Calculations on a near-interface C dangling bond (top-layer C_Si, three C–C back bonds) in model 4 of polar-face 4H-SiC/SiO2 (0.9 Å into the 4H-SiC from interface 1, the Si face, (0001), of 4H-SiC against SiO2, total charge 0, reaction: C-H + H′2 → C-H′ + HH′) with r2SCAN + transition-state theory with a kT/h prefactor (remark: one path at one site in one model; the same calculation in HSE06 missed its lab check) yield a log10 kf (kf in s⁻¹, ZPE-corrected) at 125 °C of -38.5, a log10 kf (kf in s⁻¹, ZPE-corrected) at 400 °C of -17.3, a log10 of the backward rate constant in s⁻¹, including ZPE correction, at 125 °C of -38.5 and a log10 of the backward rate constant in s⁻¹, including ZPE correction, at 400 °C of -17.3.
Calculations on a Si dangling bond (backed by two O and one Si) near the interface of SiO2 on Si(110) (1.4 Å into the amorphous SiO2 from interface 1, total charge 0, reaction: Si-H + H′2 → Si-H′ + HH′) with RPBE + transition-state theory with a kT/h prefactor (remark: one path at one site in one model; the same calculation in HSE06 missed its lab check) yield a log10 kf (kf in s⁻¹, ZPE-corrected) at 125 °C of -9.4, a log10 kf (kf in s⁻¹, ZPE-corrected) at 400 °C of 0.0, a log10 of the backward rate constant in s⁻¹, including ZPE correction, at 125 °C of -17.7 and a log10 of the backward rate constant in s⁻¹, including ZPE correction, at 400 °C of -5.0.